DFT results

DFT (PBE) gives 4H-SiC (P6_3mc) (started as P63mc (form 2)) an E − E(P63mc, form 1) of 0.02 meV per atom. revPBE predicts that 4H-ZnS (P63mc) (started as P63mc (form 2)) (remark: doubtful: it includes the strain energy of another functional's geometry) has an E − E(P63mc, form 1) of 0.74 meV per atom. r2SCAN+D3(BJ) gives zinc-blende HgS an E − E(P63mc, form 1) of -1.77 meV per atom. AM05 gives ZnTe (P6_3mc) (started as P63mc (form 2)) an E − E(P63mc, form 1) of 0.72 meV per atom.